Simulation summary

According to r2SCAN+rVV10, a surface Ga atom (bonded to 3 N, and to O of the adsorbate; level with the adsorbate-free surface's top heavy atom) beside intact adsorbed iPrOH on bare GaN (10-10) substrate (coverage 1.01 per nm²) (remark: at best metastable, as a reacted form is lower) has a distance from Ga to its nearest bonded N neighbour of 1.85 Å, a largest bond length d(Ga–N) of 1.95 Å and a Ga(surface)-O(adsorbate) bond distance of 1.99 Å.